Computed values

Within r2SCAN+U, orthorhombic KMnCl₄ (space group Aea2, No. 41) is found to have a ρ_calc of 2.10 g/cm³ and an E_compound − E_competing phases of 73 meV atom⁻¹.
MgPdBr6 (space group Fdd2) was studied in r2SCAN+rVV10, where its ρ_calc equals 4.59 g/cm³, its E_compound − E_competing phases equals -11 meV atom⁻¹ and its E_coh equals 2.72 eV atom⁻¹.
orthorhombic CsLi₂Au₃S₃ (space group Pmma, No. 51) was studied in r2SCAN+rVV10, where its ρ_calc equals 6.80 g/cm³ and its E_coh equals 3.56 eV atom⁻¹.
Within r2SCAN meta-GGA, orthorhombic Mn₄CoGa (space group Pmn2₁, No. 31) is found to have a ρ_calc of 7.11 g/cm³, an E_coh of 3.58 eV atom⁻¹ and a total DOS at the Fermi energy of 0.45 per eV per atom.